{"compound": "HgCo3OF6", "space_group": "Cmc2_1", "method": "PBE+U", "maximum spin magnetic moment on a single atom [μ_B]": 2.770}
{"compound": "ilmenite-type manganese metastannate", "space_group": "R-3", "system": "pressurized to 9 GPa", "method": "PBEsol", "maximum spin magnetic moment on a single atom [μ_B]": 4.273}
{"compound": "NaNdS2", "space_group": "R-3m", "system": "biaxially strained by +0.5% in the (0001) plane", "method": "r2SCAN0+D4", "maximum spin magnetic moment on a single atom [μ_B]": 2.990}
{"compound": "MnHgSSe", "space_group": "P3m1", "method": "PBE", "maximum spin magnetic moment on a single atom [μ_B]": 4.264}